First-principles data

Compound & System & Functional & Remark & Energy offset from the mean O site, q = +2 [eV] \\
\hline
an O vacancy in amorphous InGaZnO4 of low density (5.53 g/cm³) & mean over O sites bonded to 1 In + 2 Ga + 1 Zn & r2SCAN meta-GGA & a learned potential made the glass; not checked against measurements & -0.11 \\